First-principles data

Crystal & Space group & System & Functional & Remark & Substitution energy E$_{sub}$ [eV] \\
\hline
orthorhombic FeHf$_3$N & Cmcm & substitutional aluminum on the iron site (AlFe), 1 in 6 & HSE06 & doubtful: it includes the strain energy of another functional's geometry & -1.01 \\
La2W3O12 & C2/c & Cu substituting for W (4-fold site), 1 in 6 & BLYP & doubtful: it includes the strain energy of another functional's geometry & 12.29 \\
D022 Pd$_3$Ta & I4/mmm & substitutional rhodium on the tantalum site (RhTa), 1 in 9 & MS1 & doubtful: it includes the strain energy of another functional's geometry & 2.09 \\
Ba2LaPd4Sn3 & C222 & Ca substituting for Ba, 1 in 6 & r²SCAN & - & 0.25 \\